First-principles data

At the DD-r2SCAN level, Mg substituting for Hf neighboring La substituting for Hf in polar orthorhombic HfO2 (#29) (lowest formation energy configuration for each q) (remark: not checked against measurements) shows a lowest principal value of the elastic dipole tensor for q = -1, EF = E_VBM (positive = expansive) of 9.8 eV, a middle eigenvalue of the elastic dipole tensor, charge state -1, EF at the valence band maximum (positive for lattice expansion) of 18.6 eV and a highest principal component of the elastic dipole tensor, P_max (charge state -1, Fermi level at the valence band maximum, positive for expansion of the host) of 22.6 eV.